formula, space group, system, functional, remark, result
NiSi, Pnma, "Ga on Si's site, rich limits set by the pure elements or spontaneous vacancies, ignoring other compounds", optB86b-vdW on r²SCAN geometries, not checked against measurements, "solution energy of Ga under Ni-rich conditions, relative to bulk Ga -0.82 eV; solution energy of Ga under Si-rich conditions, relative to bulk Ga 0.16 eV"
gaseous SnCl2Br, -, name: bromodichlorotin, ωB97M-V//ωB97X-D3(BJ), -, "ΔE_relax (cation, neutral geometry → cation geometry) -0.95 eV; anion energy change on optimisation from the neutral molecule's geometry -0.75 eV"
a free-standing (011) film of 8 cation layers cut from polar orthorhombic (Pca21) ZrO2, -, "polar axis c, with 2 H2O taken up on each face per 38 Å² cell", PBEsol on r²SCAN+rVV10 geometries, not checked against measurements; it may have no barrier to the lower form; sensitive to the arrangement of H; only metastable, vacuum level offset ΔE_vac (positive polar face minus negative polar face) -1.88 eV
gas-phase dissociation InMe2(NiPr2)⁻ → InMe(NiPr2) + CH3⁻, -, -, ωB97M-V//ωB97X-D3(BJ), not checked against measurements, ΔE_diss(0 K) 3.01 eV
surface reaction MoF₆(ads) + H(ads) → MoF₅(ads) + HF(ads) on Mo(111), -, -, optB88-vdW//rev-vdW-DF2, this method puts whole depositions too far uphill, ΔrE for separately adsorbed species -0.62 eV
Si₂Ti, No. 70, "free-standing 1 nm diameter [001] nanowire, with a the shortest axis and c the longest, 48 atoms per repeat, as Ti16Si32, 300 K, current along the wire", PBEsol on rescaled r²SCAN geometries, not checked against measurements; partly reconstructed from the ideal cut; functionals differ widely on its moments; the k-mesh may miscount a channel, Sharvin conductance at a Fermi-level offset of -0.2 eV 2.30 G₀; Sharvin conductance at a Fermi-level offset of -0.1 eV 2.07 G₀; Sharvin conductance at a Fermi-level offset of +0.1 eV 2.31 G₀; Sharvin conductance at a Fermi-level offset of +0.2 eV 2.21 G₀
amorphous Si₃N₄ with surface densities of 4.3 NH₂ and 4.3 NH per nm², -, "reaction [C2H3O2]* + HfCp2Me2 → Me* + [C2H3O2]Hf(C5H5)2Me (HfCp2Me2 = bis(cyclopentadienyl)dimethylhafnium) at a full inhibitor layer of acetic acid (bound by AcOH + NH2* → C2H3O2* + NH3; 4.3 per nm²), less one molecule per cell,, 1.16 nm² cell, gas at 10 Pa", transition-state theory on optB88-vdW//r²SCAN+rVV10, not checked against measurements; its edge-sharing tetrahedra may be unusually reactive; one patch of a glass that a learned potential made; the slab has a lower form; with estimated vibrations, "log10 of the surface reaction rate constant relative to the adsorbed state, k in s⁻¹, T = 250 °C -10.0"
a-C:H with 36 at.% H (modeled as C₉₆H₅₄), -, "one triplet O2 molecule, at one cell's lowest site, centred 2.88 Å from the nearest atom of the undisturbed glass, closest contact O to H 2.67 Å", r²SCAN on r²SCAN+rVV10 geometries, not checked against measurements; the glass is a bond-switching model; the search can miss sites where the gas takes an electron or reacts; another electronic state may be lower, "binding energy of the dissolved species in the host (free gas as zero, negative if bound) -0.12 eV"
phosphorus at the coincidence-lattice interface of copper (111) with the nitrogen-terminated (111) face of TiN, -, "one solute atom per 0.66 nm², matched at 4:3 surface cells, rotated by 30°, TiN strained by -2.4% and -2.4%", GGA-PBEsol, "the same calculation in r2SCAN missed its lab check; an idealized interface, with no sites tried inside the TiN", "Rice-Wang change in work of separation per solute atom, solute on the TiN fracture surface (negative if embrittling) -2.09 eV"
the reaction Rh(C2H5)(CO)2* + H* → Rh(CO)2* + C2H6* on Al/Rh-terminated RhAl(110), -, -, optB88-vdW//rev-vdW-DF2, this method puts whole depositions too far uphill, ΔrE for separately adsorbed species -0.59 eV
unpassivated silicon (100) in the p(2×2) tilted-dimer structure, -, "C atom (bonded to H and 2 C; one of 3 alike) of intact adsorbed pyridine, coverage 0.85 per nm²", PBEsol ΔSCF on r²SCAN+rVV10 geometries, "not checked against measurements; less sure, as electrons probably drifted into a level that the hole pulls down", "core-level C 1s binding-energy shift (relative to C bonded to H and 2 C in gaseous pyridine, 1.39 and 1.39 Å from its heavy neighbours) -0.38 eV"
solid Al2(NHtBu)2(NMe2)4, -, "molecular crystal, space group P21/c, 2 formula units per primitive cell", rev-vdW-DF2, -, average aluminum–nitrogen bond length 1.894 Å; shortest intermolecular H···H distance 2.06 Å; shortest intermolecular C···H distance 2.81 Å; shortest intermolecular C···C distance 3.65 Å
"initially bare Si0.5Ge0.5(100), with buckled dimers (p(2×2)), after adsorbing 6.5 F per nm²", -, "removal of one surface atom as SiF3(g), 1.23 nm² cell", rev-vdW-DF2//r²SCAN+rVV10, "not checked against measurements; a rebuilt layer, which a real surface needn't reach; an upper bound; one random arrangement of the alloy", "minimum removal energy over the sites sampled, any ligands coming from the surface 2.88 eV"
amorphous In-Ga-Zn oxide (In:Ga:Zn = 1:4:1), -, "O atom (bonded to 3 Ga; 2.88 Å from the defect) at an O vacancy holding two H (charge +2; as one H on metal and a hydroxyl; the missing O was bonded to 1 In and 2 Ga; nearest metals Ga at 1.6 Å, Ga at 2.0 Å, In at 2.6 Å, Ga at 3.2 Å and Ga at 3.3 Å)", LAK on r²SCAN geometries, such values missed their lab check; a learned potential made the glass, ¹⁷O QCC (C_Q) 4.39 MHz
gaseous SiF4(thf), -, name: tetrafluoro(tetrahydrofuran)silicon, ωB97M-V//ωB97X-D3(BJ), not checked against measurements; the ion is at best metastable; a dipole-bound anion wouldn't show in this basis, AEA to a weakly bound anionic complex of fragments -0.30 eV
fifth intermediate in the aqueous cleavage of the Si-N bond of Si(NHSiH3)F2-NHSiH3 (a cluster model of silicon nitride) by HF with H3O⁺, -, "3 further explicit waters, etchant at 1 mol/L, its parts already together, associative path; at this point: adduct", B3LYP-D4/C-PCM, -, "distance between the central Si and the leaving N 1.944 Å; Si-O bond length (entering group) 1.755 Å; ∠(new bond, bond to LG) 91 °"